DFT results

## monoclinic zirconium dioxide, Cl$_{O}$, charge +3, on the O site with 3 Zr at 2.05 to 2.16 Å, atom: Zr with 6 O at 2.00 to 2.30 Å and 1 Cl at 2.50 Å, 2.4 Å from the defect
r²SCAN ΔSCF results
remark: such values missed their lab check, which had only other elements; metastable, as the same atoms form a lower defect
Zr 3d core-level shift relative to the perfect crystal: 0.72 eV
Zr 3d initial-state CLS vs. defect-free bulk: 0.76 eV
final-state relaxation contribution to the Zr 3d BE shift from the perfect-lattice value: -0.04 eV